First-principles data

When a (001) slab of In2BiAs [I-42d] is calculated with r2SCAN+rVV10, the surface energy per unit area is 0.63 J/m^2.
We ran r2SCAN meta-GGA on a (0001) slab of CdWN2 [P63/mmc] and found that its surface energy per unit area is 0.68 J/m^2.
We ran r2SCAN meta-GGA on a (111) slab of mercury polonide (HgPo) [Fm-3m] (remark: perhaps lowered by a distortion) and found that its surface energy per unit area is 0.23 J/m^2.
When a (11-22) slab of KCuSe [P63/mmc] is calculated with r2SCAN+rVV10, the surface energy per unit area is 0.52 J/m^2.
We ran r2SCAN meta-GGA on a (111) slab of SrAu3Ga4 [P4/mmm] and found that its surface energy per unit area is 0.79 J/m^2.
When a (111) slab of Y3Ge6N11 [P4bm] is calculated with r2SCAN meta-GGA (remark: may be polar), the surface energy per unit area is 1.57 J/m^2.
When the (11-20) surface of Sr3Co(CN)3 [P63/m] (no spin) is calculated with r2SCAN meta-GGA, the surface energy per unit area is 0.69 J/m^2.
When a (100) slab of Cd2ZnSe2S [Cmc21] is calculated with r2SCAN meta-GGA, the surface energy per unit area is 0.36 J/m^2.
We ran r2SCAN meta-GGA on a (105) slab of Hf3TiO8 [I-42m] and found that its surface energy per unit area is 1.50 J/m^2.
We ran r2SCAN meta-GGA on a (01-18) slab of Y4NiS3 [R-3m] and found that its surface energy per unit area is 0.79 J/m^2.
We ran r2SCAN meta-GGA on a (105) slab of CaZnBi2 [I4/mmm] and found that its surface energy per unit area is 0.40 J/m^2.
We ran r2SCAN meta-GGA on a (001) slab of CuIn5S8 [P-42m] and found that its surface energy per unit area is 0.23 J/m^2.
When the (100) surface of AlSb [F-43m] is calculated with r2SCAN+rVV10, the surface energy per unit area is 0.99 J/m^2.
When a (100) slab of Ni2Pd3 [C2/c] is calculated with r2SCAN meta-GGA, the surface energy per unit area is 1.55 J/m^2.
When the (010) surface of ScAlO3 perovskite [Pnma] is calculated with r2SCAN meta-GGA, the surface energy per unit area is 1.82 J/m^2.
When a (0001) slab of CsCu3O2 [P-3m1] is calculated with r2SCAN meta-GGA, the surface energy per unit area is 0.29 J/m^2.
We ran r2SCAN meta-GGA on a (001) slab of Ca2ScPt7As3 [I-4m2] and found that its surface energy per unit area is 1.07 J/m^2.
When a (0001) slab of TlYSe2 [R-3m] is calculated with r2SCAN+rVV10 (remark: may be polar), the surface energy per unit area is 0.85 J/m^2.
When the (100) surface of Sr3AgZn [P21/m] is calculated with r2SCAN meta-GGA, the surface energy per unit area is 0.45 J/m^2.
When a (11-20) slab of LiBa3Ir2O9 [P63/mmc] is calculated with r2SCAN meta-GGA, the surface energy per unit area is 0.73 J/m^2.
We ran r2SCAN+rVV10 on the (1-11) surface of Ta3Ni7 [P-1] (no spin) and found that its surface energy per unit area is 3.12 J/m^2.
We ran r2SCAN+rVV10 on the (110) surface of N2O [Pnma] and found that its surface energy per unit area is 0.11 J/m^2.
We ran r2SCAN meta-GGA on a (110) slab of MgCdZn2Te4 [I-42m] and found that its surface energy per unit area is 0.31 J/m^2.
We ran r2SCAN meta-GGA on a (001) slab of SrSc2S4 [Pnma] and found that its surface energy per unit area is 0.77 J/m^2.